First-principles data

## Heusler AlRu₂Nb, Pb_Ru, 1 in every 16 substituted
vdW-DF-cx results
density of states N(E) averaged over approximately E_F ± 0.4 eV: 0.397 states/eV per atom

## monoclinic lithium nickel copper oxide (Li₂NiCuO₄) (space group P2/m), neutral v_O (3-fold site), cell size N_atoms = 32
PBEsol results
density of states N(E) averaged over approximately E_F ± 0.4 eV: 0.251 states/eV per atom
spin polarization near E_F: -12.33 %
largest single-site spin moment (m_max): 0.588 μ_B

## rhombohedral intermetallic CaScAu₄Al₂ (space group R3̄m), Ga_Al, 1 in every 8 substituted
r2SCAN results
density of states N(E) averaged over approximately E_F ± 0.4 eV: 0.385 states/eV per atom

## hexagonal intermetallic LaPt₄Zn₆ (space group P6̄m2)
r2SCAN results
density of states N(E) averaged over approximately E_F ± 0.4 eV: 0.340 states/eV per atom

## hexagonal zirconium niobium nitride (ZrNb₅N₆) (space group P6̄m2), C_N (site 1 of 3), 1 in every 24 substituted
HSE06 results
density of states N(E) averaged over approximately E_F ± 0.4 eV: 0.175 states/eV per atom

## TaNb2Mn3 (space group P4/mmm), neutral Nb-on-Ta antisite, 24-atom cell
AM05 results
density of states N(E) averaged over approximately E_F ± 0.4 eV: 0.509 states/eV per atom

## monoclinic hafnium zirconium carbide (Hf₄Zr₃C₇) (space group Cm), Si_C (site 4 of 7), 1 in every 21 substituted
PBEsol results
remark: doubtful: the cell isn't fully relaxed
density of states N(E) averaged over approximately E_F ± 0.4 eV: 0.173 states/eV per atom

## Ti2MnIr2CoAl2 (space group P-4m2), Fe substituting for Mn, 1 in 4
r2SCAN results
remark: doubtful
density of states N(E) averaged over approximately E_F ± 0.4 eV: 0.283 states/eV per atom
spin polarization near E_F: 79.71 %
total spin magnetic moment of the cell: 1.007 μ_B
largest single-site spin moment (m_max): 1.718 μ_B

## rhombohedral intermetallic Ca₃Cu₄ (space group R3̄), neutral Cᵢ, cell size N_atoms = 28
rev-vdW-DF2 results
density of states N(E) averaged over approximately E_F ± 0.4 eV: 0.475 states/eV per atom

## Ta4Nb3 (space group R-3m)
HSE12s results
density of states N(E) averaged over approximately E_F ± 0.4 eV: 1.176 states/eV per atom

## rhombohedral intermetallic LaY₂Fe₉ (space group R3̄m), neutral Fe_Y, cell size N_atoms = 36
PBEsol results
density of states N(E) averaged over approximately E_F ± 0.4 eV: 1.068 states/eV per atom
spin polarization near E_F: -20.93 %
total spin magnetic moment of the cell: 52.18 μ_B
largest single-site spin moment (m_max): 2.924 μ_B

## tetragonal uranium copper arsenide (U₂Cu₄As₅) (space group I4/mmm)
LDA results
density of states N(E) averaged over approximately E_F ± 0.4 eV: 1.164 states/eV per atom
spin polarization near E_F: 61.55 %
largest single-site spin moment (m_max): 1.529 μ_B